Simulation summary

Compound & System & Theory & Remark & Oxygen-17 quadrupolar coupling C_Q [MHz] & Electric-field-gradient (EFG) asymmetry η \\
\hline
a-InGaZnO$_{4}$ (cooling rate 270 K/ps) & O atom (bonded to 1 In and 2 Ga; 3.79 Å from the defect) at interstitial H (charge +1; as a hydroxyl; nearest metals Zn at 2.3 Å, In at 2.5 Å, Zn at 2.8 Å, In at 2.9 Å and Zn at 3.1 Å) & r2SCAN meta-GGA & such values missed their lab check; a learned potential made the glass & 3.84 & 0.66 \\